Simulation summary

TlCuFeSe2 (I-4m2) / r²SCAN shifted to the HSE06 gap / n(E ⊥ c) at 589 nm 3.15 / index of refraction for c-polarized light (589 nm) 2.91